DFT results

[ωB97M-V/SMD//B3LYP-D4 with 12 explicit outer waters] protolytic equilibrium [In(C6H5O7)(H2O)4] ⇌ H⁺ + [In(C6H5O7)(OH)(H2O)2]⁻ + H2O in aqueous medium, ligand, in any protonation state: citrate (remark: this method missed its lab check; the method's mean absolute error on like measurements is 1.6 log units): pKa at 25 °C = 3.7, standard Gibbs energy of reaction at 25 °C = 21.3 kJ/mol
[LC-ωPBE-D3(BJ)/SMD//B3LYP-D4 with no outer waters and a literature proton hydration energy] dissociation of [Al(C4H4O6)(H2O)4]⁺ into [Al(C4H3O6)(H2O)3], H2O and H⁺ in water, ligand, in any protonation state: L-tartrate (remark: the same calculation in ωB97M-V/SMD missed its lab check; the method's mean absolute error on like measurements is 4.1 log units): pKa at 25 °C = 0.9
[ωB97M-V/SMD//B3LYP-D4 with no outer waters and a literature proton hydration energy] formation of [Ce(OH)2(H2O)5]⁺(aq) from [Ce(OH)(H2O)7]²⁺(aq) with release of H⁺ and H2O into solution (remark: this method missed its lab check; the method's mean absolute error on like measurements is 4.1 log units): pKa at 25 °C = 9.2, standard Gibbs energy of reaction at 25 °C = 52.3 kJ/mol
[ωB97M-V/SMD//B3LYP-D4 with 12 explicit outer waters plus a DLPNO-CCSD(T) correction found without them] the aqueous equilibrium [MoO2(C2O4)(H2O)2] ⇌ [MoO2(C2O4)(OH)(H2O)]⁻ + H⁺, ligand, in any protonation state: oxalate (remark: the same calculation in ωB97M-V/SMD missed its lab check; the method's mean absolute error on like measurements is 1.9 log units): pKa at 25 °C = 0.4
[r2SCAN-D4/SMD//B3LYP-D4 with 12 explicit outer waters] the aqueous equilibrium [Ta(H3SiO4)(OH)4(H2O)] ⇌ [TaO(H3SiO4)(OH)3(H2O)]⁻ + H⁺, ligand, in any protonation state: silicate (remark: the same calculation in ωB97M-V/SMD missed its lab check; the method's mean absolute error on like measurements is 2.6 log units): pKa at 25 °C = 6.2
[ωB97M-V/SMD//B3LYP-D4 with 12 explicit outer waters plus a DLPNO-CCSD(T) correction found without them] formation of [TeOF5(OH)]²⁻ and H⁺ from [TeOF5]⁻ and H2O in water (remark: the same calculation in ωB97M-V/SMD missed its lab check; the method's mean absolute error on like measurements is 1.9 log units): pKa at 25 °C = 11.3
[ωB97M-V/SMD//B3LYP-D4 with 12 explicit outer waters plus a DLPNO-CCSD(T) correction found without them] reaction [SnCl(H2O)3]⁺(aq) ⇌ [SnCl(OH)(H2O)2](aq) + H⁺(aq) (remark: the same calculation in ωB97M-V/SMD missed its lab check; the method's mean absolute error on like measurements is 1.9 log units): pKa at 25 °C = 2.3
[r2SCAN-D4/SMD//B3LYP-D4 with 12 explicit outer waters] ionic dissociation of C2H4O2 in liquid H2O yielding C2H3O2⁻ + H⁺, ligand, in any protonation state: acetate (remark: the method's mean absolute error on like measurements is 2.0 log units): pKa at 25 °C = 2.4